Simulation summary

| compound | symmetry | method | remark | result |
|---|---|---|---|---|
| cubic TaRuP | F-43m, No. 216 | SCAN+rVV10 | - | electron effective mass 0.29 electron masses |
| cubic RhBiSe | P2<sub>1</sub>3, No. 198 | HISS | - | volume 20.7 Å³ per atom |
| Ca6SeS4 | C2/m | LDA | doubtful: it includes the strain energy of another functional's geometry | energy of mixing from Ca6S5 and Ca6Se5 in the C2/m structure 3.761 meV/atom |
| tetragonal Ru<sub>3</sub>Zn | P4/mmm, No. 123 | HSE06 | - | elastic Debye temperature 442.8 K |